Simulation summary

[DFT-r2SCAN] cesium hydrogen selenate [P21/c]: mean on-site interatomic force constant (IFC) for Cs = 29 N/m, mean on-site interatomic force constant (IFC) for H = 197 N/m, mean on-site interatomic force constant (IFC) for Se = 956 N/m, mean on-site interatomic force constant (IFC) for O = 292 N/m
[HSE06+SOC] ScYSrTe4 [P2/m], CB electrons: maximum PF/τ at 300 K = 7.7 ×10¹⁰ W/(m K² s), maximum PF/τ at 600 K = 26 ×10¹⁰ W/(m K² s), maximum PF/τ at 900 K = 48 ×10¹⁰ W/(m K² s)